Calculated properties

compound  case  method  remark  isotropic ⁶⁹Ga hyperfine coupling [MHz]  principal ⁶⁹Ga hyperfine value (smallest in size) [MHz]  principal ⁶⁹Ga hyperfine value (middle in size) [MHz]  principal ⁶⁹Ga hyperfine value (largest in size) [MHz]
amorphous Ga-Zn oxide (Ga:Zn = 1:1)  Ga atom (neighbours O at 1.81, 1.85 and 1.86 Å; H at 1.80 Å; nearest metal Zn at 2.86 Å; 1.65 Å from the defect) at an O vacancy holding one H (charge 0; as H on metal; the missing O was bonded to 2 Ga and 1 Zn; nearest metals Ga at 1.7 Å, Ga at 1.9 Å, Zn at 2.3 Å, Zn at 3.0 Å and Zn at 3.3 Å)  LAK on r2SCAN geometries  not checked against measurements; a learned potential made the glass; it may ionize in a larger cell; the isotropic part lacks core polarization; this form is never the stable one in HSE06  881  840  844  959
amorphous Ga-Zn oxide (Ga:Zn = 2:1)  Ga atom (neighbours O at 1.85 and 1.92 Å; H at 1.69 Å; nearest metal Zn at 3.21 Å; 1.69 Å from the defect) with the most spin in its sphere at an O vacancy holding one H (charge 0; as H on metal; the missing O was bonded to 2 Ga and 1 Zn; nearest metals Zn at 1.7 Å, Ga at 2.1 Å, Ga at 2.5 Å, Ga at 3.0 Å and Ga at 3.2 Å)  LAK on r2SCAN geometries  not checked against measurements; a learned potential made the glass; it may ionize in a larger cell; the isotropic part lacks core polarization; this form is never the stable one in HSE06  3086  3013  3017  3227
amorphous Ga₂O₃  Ga atom (neighbours O at 1.80, 1.82, 1.83 and 1.85 Å; nearest metal Ga at 3.00 Å; 4.55 Å from the defect) at an O vacancy holding one H (charge 0; as H on metal; the missing O was bonded to 3 Ga; nearest metals Ga at 1.6 Å, Ga at 1.8 Å, Ga at 2.3 Å, Ga at 3.3 Å and Ga at 3.7 Å)  LAK on r2SCAN geometries  not checked against measurements; a learned potential made the glass; the isotropic part lacks core polarization; this form is never the stable one in HSE06  100  96.0  97.0  108
amorphous indium-gallium oxide (1:2 In:Ga)  Ga atom (neighbours O at 1.84, 1.86 and 1.88 Å; nearest metal Ga at 3.01 Å; 2.94 Å from the defect) with the most spin in its sphere at an O vacancy holding one H (charge 0; as H on metal; the missing O was bonded to 1 In and 2 Ga; nearest metals Ga at 1.8 Å, In at 2.2 Å, Ga at 2.3 Å, Ga at 3.3 Å and Ga at 3.7 Å)  HSE06 on r2SCAN geometries  not checked against measurements; a learned potential made the glass; this method's Ga and In couplings were 30 to 70% too small in two measured radicals; the isotropic part lacks core polarization; this form is never the stable one in HSE06  2557  2478  2479  2715
a-InGaZnO₄ at a low density of 5.24 g/cm³  Ga atom (neighbours O at 1.82, 1.83 and 1.92 Å; nearest metal Zn at 2.85 Å; 1.75 Å from the defect) with the most spin in its sphere at an O vacancy holding one H (charge 0; as H on metal; the missing O was bonded to 1 In, 1 Ga and 1 Zn; nearest metals In at 1.5 Å, Ga at 1.8 Å, Zn at 2.2 Å, Zn at 3.4 Å and Zn at 3.5 Å)  DFT (r2SCAN)  not checked against measurements; a learned potential made the glass; this method's Ga and In couplings were 30 to 70% too small in two measured radicals; the isotropic part lacks core polarization; this form is never the stable one in HSE06  1392  1339  1344  1495
amorphous gallium-zinc oxide (5:1 Ga:Zn)  Ga atom (neighbours O at 1.80, 1.83, 1.86 and 1.87 Å; nearest metal Ga at 3.04 Å; 3.36 Å from the defect) at an O vacancy holding one H (charge 0; as H on metal; the missing O was bonded to 2 Ga and 1 Zn; nearest metals Ga at 1.6 Å, Zn at 2.1 Å, Ga at 2.8 Å, Ga at 3.1 Å and Ga at 3.2 Å)  LAK on r2SCAN geometries  not checked against measurements; a learned potential made the glass; the isotropic part lacks core polarization; this form is never the stable one in HSE06  98.0  94.0  94.0  106
amorphous In-Ga oxide (In:Ga = 1:1)  Ga atom (neighbours O at 1.82, 1.83, 1.86 and 1.87 Å; nearest metal Ga at 3.16 Å; 3.92 Å from the defect) at an O vacancy holding one H (charge 0; as H on metal; the missing O was bonded to 3 In and 1 Ga; nearest metals Ga at 1.7 Å, In at 2.2 Å, In at 2.7 Å, In at 2.8 Å and Ga at 3.5 Å)  LAK on r2SCAN geometries  not checked against measurements; a learned potential made the glass; the isotropic part lacks core polarization; this form is never the stable one in HSE06  100  95.0  96.0  110
In-Ga-Zn oxide (amorphous, 3:1:1 metal atomic ratio)  Ga atom (neighbours O at 1.86, 1.87, 1.88 and 1.89 Å; nearest metal Ga at 2.98 Å; 3.97 Å from the defect) at an O vacancy with one H 3.0 Å away (charge 0; as H on metal; the missing O was bonded to 2 In, 1 Ga and 1 Zn; the metals nearest to the vacant site are In at 2.0 Å, In at 2.1 Å, In at 2.5 Å, Zn at 2.6 Å and Ga at 3.2 Å)  LAK on r2SCAN geometries  not checked against measurements; a learned potential made the glass; the isotropic part lacks core polarization; this form is never the stable one in HSE06  45.6  41.9  42.1  52.7